Calculated properties

| formula | space group | system | method | remark | heat of formation [eV per atom] |
|---|---|---|---|---|---|
| Sc2LiCuO4 | R-3m, no. 166 | superlattice, 2/2 stacking | DFT (LDA) | doubtful: it includes the strain energy of another functional's geometry | -2.97 |